Computed values

[r2SCAN] Ni5O6 (space group C2/m): shear modulus G = 86 GPa, Young's modulus = 220 GPa
[r2SCAN+rVV10] SmSnBi (space group Cmcm), (131) surface: specific surface energy = 0.92 J/m²
[HSE06, with r2SCAN's spin-orbit correction] BaGe4O9 (space group P321, trigonal): calculated photodiode band gap = 5.22 eV
[r2SCAN] Al4CaSm (space group F-43m, cubic): ΔEf = -0.46 eV/atom